DFT results

| Compound | Space group | System | Functional | Result |
|---|---|---|---|---|
| triclinic AuRh$_2$Te$_4$ | P$\bar{1}$ | - | r²SCAN+rVV10 | magnetic moment 0.00 μ_B/atom |
| lutetium cobaltite perovskite | Pnma | - | r²SCAN | computed bandgap energy 1.14 eV |
| tetragonal Ti$_2$Sb$_2$O | P4/mmm | - | r²SCAN | mass per unit volume 5.32 g/cc; atomization energy per atom 4.73 eV atom⁻¹; DOS at E$_F$ 0.314 per eV per atom |
| trigonal Nb$_8$Fe$_{13}$Si$_3$ | P$\bar{3}$m1 | - | r²SCAN | E$_f$ -0.27 eV atom⁻¹ |
| Zn5In4As4Te5 | Imm2 | - | r²SCAN+rVV10 | mean atomic volume 28.1 A^3/atom |
| Y3AlN | Pm-3m | - | r²SCAN | compression modulus 93 GPa |
| tetragonal VW$_4$Ge$_2$Si(112) surface | I4/mcm | - | GGA-PBEsol | surface energy per unit area 2.38 J/m² |
| TlLu7Ge4O20 | Pc | (010) surface | r²SCAN | surface energy per unit area 1.38 J/m² |
| triclinic TiB$_4$O$_2$N$_4$ | P$\bar{1}$ | - | r²SCAN | mean atomic volume 10.4 A^3/atom |
| hexagonal Mg$_2$Ti$_3$O$_8$ | P6$_3$mc | - | r²SCAN | elastic shear modulus 70 GPa; E 181 GPa |
| Nb5Si3 | I4/mcm | - | r²SCAN | magnetic moment 0.00 μ_B/atom |
| orthorhombic Y$_3$AlO$_6$ | Pnma | ion: Cu, by: interstitial, directions: 1 | r²SCAN (on a learned potential's structures, which DFT didn't relax again where its forces were small, with any size correction from that potential's own relaxations) | copper interstitial migration energy along the most favorable pathway 2.01 eV |